Computed values

FeIr8 in I4/mmm, (110) surface, 11.4 Å film / DFT-r2SCAN / calculated energy gap 0.0 eV
Hf3N in R-3c / PET-OMAD-S (machine-learned potential) (remark: without LO-TO splitting) / highest Γ-point phonon frequency 559 cm⁻¹
MgTi4SnC2 in P-6m2 / DFT-HSE06 / near-Fermi-level density of states (DOS, window half-width ≈ 0.4 eV) 0.354 states/eV per atom
Al$_2$GaP$_2$Sb in Cm, monoclinic / DFT-HSE06 / calculated E$_g$ (direct) 1.438 eV
Mo$_3$Ta$_4$(0001) slab in R$\bar{3}$m, rhombohedral, 6.5 Å film / DFT-r2SCAN / work function Φ 3.8 eV
Al$_2$AgZr$_2$(100) slab in P4/mbm, tetragonal, 6.6 Å film / DFT-PBEsol / near-Fermi-level density of states (DOS, window half-width ≈ 0.2 eV) 1.047 states/eV per atom
Sc2V2As3PO16 in Cm / DFT-r2SCAN / mass per unit volume 4.077 g/cm³ / avg. NN distance r$_{NN}$ 1.708 Å / unit-cell parameter a 15.23 Å / lattice parameter b 5.460 Å / c lattice constant 8.079 Å / conventional unit cell angle β 121.5 deg
InZr$_4$C$_2$S in P$\bar{6}$m2, hexagonal, neutral native C interstitial, 32-atom cell, from the pure elements / DFT-HSE06 (remark: doubtful: it includes the strain energy of another functional's geometry) / formation energy E$_f$ 2.8 eV
Mo$_2$CrCN$_2$ in P$\bar{6}$m2, hexagonal, Se-for-N substitution, 1 in 8 / MACE-MPA-0 (machine-learned potential) / substitutional energy 2.9 eV
FeCr$_3$(0001) slab in R$\bar{3}$m, rhombohedral, 5.6 Å film / MACE-MPA-0 (machine-learned potential) / surface energy per unit area 3.1 J/m²
Ni$_2$PdPt in P4mm, tetragonal, Au-for-Ni substitution (next to 8 Ni and 4 Pt), 1 in 16 / DFT-r2SCAN / unit-cell parameter a 2.709 Å / c lattice constant 7.187 Å / ⟨d⟩ from the doped site to its 12 NNs 2.673 Å / volume change per atom 1.832 %
Bi$_3$SbS$_6$ in Cmc2$_1$, orthorhombic / DFT-PBEsol / volume per atom 25 A^3/atom
Cr3Si-type NiV$_3$, Sb-for-Ni substitution, 25% Sb / DFT-r2SCAN / near-Fermi-level density of states (DOS, window half-width ≈ 0.4 eV) 1.346 states/eV per atom
cubic perovskite CaRbH$_3$ / DFT-PBEsol / compression modulus 26 GPa
Zr3Sc3Sn2 in Fmmm / BLYP / heat of formation -0.3 eV per atom
AgAuRhY in Pmmm, orthorhombic / mTASK (remark: doubtful) / near-Fermi-level density of states (DOS, window half-width ≈ 0.4 eV) 0.187 states/eV per atom